DFT results

Compound, Symmetry, System, Theory, Remark, Result
unfunctionalized TiN(100), -, "ordered monolayer of the phosphonic acid C11H26NO3P (R-PO(OH)2 → RPO3H* + ½ H2, R = 11-aminoundecyl), coverage 3.74 molecules nm⁻², 1 per surface cell", optB88-vdW on rev-vdW-DF2 geometries, this kind of calculation missed its lab check; such changes were mostly too negative; noisy by about 0.05 eV, work-function modification Δϕ due to the coating -0.14 eV
"a 4-atom Co cluster on bare CoSi2(111), ending in a Si-Co-Si trilayer", -, "lowest form found, unreacted with the surface", r2SCAN+rVV10, "this method missed its lab check; the flat form isn't level; the reference is hcp Co, though this method puts fcc lower", formation energy per metal atom (reference: bulk metal) -0.11 eV
MgO, Fm-3m, "N atom occupying an O lattice site neighboring a N atom occupying an O lattice site, most stable geometry for each charge state", HSE06, the supercell may bias an open shell's anisotropy; not checked against measurements, "lowest principal value of the defect elastic dipole, q = -1, Fermi energy at the valence-band maximum (expansion positive) 2.5 eV; P2 (principal elastic dipole components ordered P1 ≤ P2 ≤ P3, positive = expansive), q = -1, EF = E_VBM 8.5 eV; largest principal value of the elastic dipole tensor in charge state -1 with the Fermi level at the VBM (positive for lattice expansion) 11.1 eV"
adsorbate-free AlSb(110), -, "reaction PH2C(CH3)3(g) → PHC(CH3)3* + H* (dissociative adsorption; PHC(CH3)3 goes to the Al atom and H to the Sb atom) at two bonded surface atoms (bare Al and bare Sb), cell cross-section 1.61 nm² parallel to the surface", transition-state theory on rev-vdW-DF2//r2SCAN+rVV10, r2SCAN+rVV10 missed its lab check on barriers, "log10[k(400 °C)/s⁻¹], starting from the adsorbed state 2.7; log10[k(550 °C)/s⁻¹], starting from the adsorbed state 4.6; log10[k(700 °C)/s⁻¹], starting from the adsorbed state 5.9"